Computed values

At the RPBE level, an orthorhombic PtSi(001) slab (12.0 Å film) shows an electronic density of states near the Fermi level (within about 0.2 eV) of 0.292 states/eV per atom.

According to r2SCAN+rVV10, cubic MgNi2Ga (Fm-3m) has an electronic density of states near the Fermi level (within about 0.2 eV) of 0.593 states/eV per atom and an average Fermi velocity of 5.399 10⁵ m/s.

At the PBEsol level, an orthorhombic TiMoSi4(110) slab (F222) (8.2 Å film) shows an electronic density of states near the Fermi level (within about 0.2 eV) of 0.500 states/eV per atom.

According to r2SCAN, a tetragonal PdPb2(101) slab (I4/mcm) (6.7 Å film) has an electronic density of states near the Fermi level (within about 0.2 eV) of 0.724 states/eV per atom.

According to optB86b-vdW, rhombohedral ordered SnSi1.5Ge1.5C (R3m) has an electronic density of states near the Fermi level (within about 0.2 eV) of 0.195 states/eV per atom.

At the PBEsol level, a trigonal GaBSb2(11-20) slab (P3m1) (6.0 Å film) (remark: doubtful) shows an electronic density of states near the Fermi level (within about 0.2 eV) of 0.219 states/eV per atom.

According to vdW-DF-cx, a tetragonal CrS2(110) slab (I-42d) (9.0 Å film) has an electronic density of states near the Fermi level (within about 0.2 eV) of 0.382 states/eV per atom, a DOS spin polarization near E_F of 91.53 % and a largest on-site spin moment of 3.007 μB.

At the r2SCAN level, orthorhombic PtNiAl2 (Pmmm) shows an electronic density of states near the Fermi level (within about 0.2 eV) of 0.359 states/eV per atom and an average Fermi velocity of 7.787 10⁵ m/s.

According to PBE, the (100) surface of NbMoAs2 (Imm2) (8.3 Å film) has an electronic density of states near the Fermi level (within about 0.2 eV) of 0.835 states/eV per atom.

At the PBE level, a (110) film of Sn (about 10 Å thick, with Ge for the outermost Sn) (remark: doubtful) shows an electronic density of states near the Fermi level (within about 0.2 eV) of 0.644 states/eV per atom.

According to PBEsol, a WC-type MoP(11-20) slab (9.6 Å film) has an electronic density of states near the Fermi level (within about 0.2 eV) of 0.899 states/eV per atom.

At the vdW-DF-C09 level, the (11-20) surface of δ-WN (P-6m2) (7.1 Å film) shows an electronic density of states near the Fermi level (within about 0.2 eV) of 0.582 states/eV per atom.

At the r2SCAN level, a tetragonal PdSi(001) slab (P4/nmm) (20.1 Å film) (remark: doubtful) shows an electronic density of states near the Fermi level (within about 0.2 eV) of 0.253 states/eV per atom.

According to LDA, a sheet of monoclinic VSn2S3Se3 (Cm) (1 layer) has an electronic density of states near the Fermi level (within about 0.2 eV) of 0.319 states/eV per atom, a DOS spin polarization near E_F of 31.03 % and a largest on-site spin moment of 0.703 μB.

According to PBE+rVV10L, an orthorhombic TiSi(010) slab (Cmmm) (6.2 Å film) has an electronic density of states near the Fermi level (within about 0.2 eV) of 0.737 states/eV per atom.

At the PBE level, a monoclinic CrFe4(100) slab (C2/m) (17.2 Å film) (remark: doubtful) shows an electronic density of states near the Fermi level (within about 0.2 eV) of 0.820 states/eV per atom, a DOS spin polarization near E_F of 18.28 % and a largest on-site spin moment of 2.638 μB.

According to r2SCAN, a trigonal TiMoN2(10-10) slab (P-3m1) (9.8 Å film) has an electronic density of states near the Fermi level (within about 0.2 eV) of 0.410 states/eV per atom.

According to revPBE, a body-centered cubic Mo(110) slab (17.9 Å film) has an electronic density of states near the Fermi level (within about 0.2 eV) of 0.779 states/eV per atom.

According to rev-vdW-DF2, a tetragonal ordered Hf0.5Ti0.5C(110) slab (P4/mmm) (11.2 Å film) has an electronic density of states near the Fermi level (within about 0.2 eV) of 0.193 states/eV per atom.

At the vdW-DF-C09 level, a sheet of 2H-NbS2 (1 layer) shows an electronic density of states near the Fermi level (within about 0.2 eV) of 0.866 states/eV per atom.

According to PBE, rutile RhO2 has an electronic density of states near the Fermi level (within about 0.2 eV) of 0.652 states/eV per atom.

At the optB86b-vdW level, a cubic PdSe2(010) slab (6.3 Å film) shows an electronic density of states near the Fermi level (within about 0.2 eV) of 0.255 states/eV per atom.

According to WC, the (111) surface of Mn3Ge (Pm-3m) (8.3 Å film) has an electronic density of states near the Fermi level (within about 0.2 eV) of 1.317 states/eV per atom, a DOS spin polarization near E_F of 14.03 % and a largest on-site spin moment of 2.035 μB.

According to PW91, a monoclinic CoNiSi2(001) slab (P21) (4.4 Å film) has an electronic density of states near the Fermi level (within about 0.2 eV) of 0.530 states/eV per atom.